Computed values

Compound  Symmetry  Case  Functional  Inter-chain binding energy per unit length in HSE06 with the TS-vdW correction [meV/Å]
As1 Se2  P2_1, no. 4  scheme: MBD, parts: chains  HSE06+TS (on r²SCAN+rVV10's structures)  178